Calculated properties

a shorted capacitor of wurtzite Al0.67Sc0.33N (0001) between Ru(0001) electrodes, 8 cation planes thick, ordered alloy with zigzag chains of the rarer cation, hcp Ru strained to fit the film, abrupt single-domain model, planes counted from the interface that the polarization points away from
functional: r²SCAN+rVV10
remark: not checked against measurements
plane-resolved DOS at E = EF in cation plane no. 7: 0.013 per eV per cation
plane-resolved DOS at E = EF in cation plane no. 8: 0.050 per eV per cation

a-InGaZnO4 at a low density of 5.53 g/cm³, Ga atom (bonded to 4 O at 1.81 to 1.90 Å), defect-free, quenched sample 6
functional: r²SCAN with semicore states
remark: such values missed their lab check; a learned potential made the glass; the sign means little, as η is near 1
⁷¹Ga quadrupole coupling constant (C_Q): 22.2 MHz

monoclinic hafnia (space group #14), C on the O site (CO), charge +3, spin 1/2, on the O site with 3 Hf at a mean 2.08 Å, about C1 symmetry, nucleus: Hf with 6 O at 2.06 to 2.19 Å and 1 C at 2.31 Å, 2.31 Å from the atom with the most spin
functional: HSE06 hybrid DFT
remark: the isotropic part lacks core polarization
¹⁷⁷Hf isotropic hyperfine parameter a_iso: 18.1 MHz
¹⁷⁷Hf anisotropic hyperfine parameter b (A∥ = a + 2b): 11.1 MHz

clean Si-Co-Si trilayer-terminated CoSi2(111), N atom (bonded to 2 C and Zr) of intact adsorbed Zr(NMe2)4, coverage 0.91 per nm²
functional: r²SCAN ΔSCF on r²SCAN+rVV10 geometries
remark: not checked against measurements
initial-state part of the N 1s shift (relative to N bonded to 2 C and Zr in gaseous Zr(NMe2)4, after adding the adsorbate-free surface's work function): 2.16 eV